transition-state theory on HSE06-D3(BJ)//r2SCAN+rVV10 gives the reaction [C2H2N3]* + MoCl5 → Cl* + [C2H2N3]MoCl4 at a full inhibitor layer of 1,2,4-triazole (bound by triazole + OH* → C2H2N3* + H2O; 3.4 per nm²) on amorphous SiO2 with 4.1 OH per nm² (1.45 nm² cell, gas at 10 Pa) (remark: not checked against measurements; one patch of a glass that a learned potential made; the slab has a lower form; with estimated vibrations) a log10(r_net / s⁻¹) per site at 250 °C, competing reactions neglected of -0.1, a log10(r_net / s⁻¹) per site at 400 °C, competing reactions neglected of -0.3 and a log10(r_net / s⁻¹) per site at 550 °C, competing reactions neglected of -0.5. transition-state theory on rev-vdW-DF2//r2SCAN+rVV10 gives the reaction [C8H17O3P]H* + RuO4 → [C8H17O3P]ORuO2(OH)* at a full inhibitor layer of octylphosphonic acid (bound by OctPO3H2 + NH2* → PC8H18O3* + NH3; 4.3 per nm²) on a-Si3N4 with 4.3 NH2/nm² and 4.3 NH/nm² (1.16 nm² cell, gas at 10 Pa) (remark: not checked against measurements; its edge-sharing tetrahedra may be unusually reactive; one patch of a glass that a learned potential made; the slab has a lower form; with estimated vibrations) a log10(r_net / s⁻¹) per site at 150 °C, competing reactions neglected of -6.7, a log10(r_net / s⁻¹) per site at 250 °C, competing reactions neglected of -5.3 and a log10(r_net / s⁻¹) per site at 350 °C, competing reactions neglected of -4.2.